Calculations on an interstitial magnesium atom (Mg_i) in MoC (space group P-6m2) with RPBE on r2SCAN geometries (remark: not checked against measurements) yield a dissolution energy of Mg, referenced to bulk Mg of 8.04 eV.

Calculations on an interstitial niobium atom (Nb_i) in NiSi2 (space group Fm-3m) with PBEsol on r2SCAN geometries (remark: not checked against measurements) yield a dissolution energy of Nb, referenced to bulk Nb of -0.08 eV.